triclinic S4Se2Sn3 (P-1), 2D sheet, 1-layer slab
functional: r2SCAN+D3(BJ)-ATM
ionization potential: 6.76 eV

PbZnSe2 (R3m), sheet, 2 layers
functional: LDA
remark: doubtful
ionization potential: 5.74 eV

Cl6PbZn, 2D sheet
functional: PBEsol
ionization potential: 7.92 eV

trirutile MgO6Ta2(001) slab, 4.6 Å thick
functional: PBEsol
ionization potential: 7.31 eV